Q: What does r2SCAN give for scandium nickel silicide (ScNi2Si3) in I4/mmm (remark: the magnetic order is undecided)?
A: The energy gain of the FM state over the most stable alternative spin configuration is 0.0 meV per magnetic atom.

Q: What does r2SCAN give for manganese aluminum boride (Mn4AlB4) in Immm?
A: The energy gain of the FM state over the most stable alternative spin configuration is -12 meV per magnetic atom.

Task: estimate the r2SCAN result for manganese silver arsenide (MnAgAs) in P4/nmm.
Answer: energy gain of the FM state over the most stable alternative spin configuration -374 meV per magnetic atom

Task: estimate the r2SCAN result for ThMn2Ga3 intermetallic in P6/mmm.
Answer: energy gain of the FM state over the most stable alternative spin configuration 32 meV per magnetic atom

Task: estimate the r²SCAN+rVV10 result for manganese arsenide (Mn3As2) in P42/nmc.
Answer: energy gain of the FM state over the most stable alternative spin configuration -385 meV per magnetic atom

Q: What does r2SCAN give for B2 MgSc in Pm-3m (remark: the magnetic order is undecided)?
A: The energy gain of the FM state over the most stable alternative spin configuration is -2 meV per magnetic atom.

Task: estimate the r²SCAN+rVV10 result for Ge3MnSe4 in R3m.
Answer: energy gain of the FM state over the most stable alternative spin configuration -64 meV per magnetic atom